{"compound": "Hf₂LiS₄", "space_group": "Fd3̄m, #227", "method": "DFT (r2SCAN)", "bulk modulus K [GPa]": 66}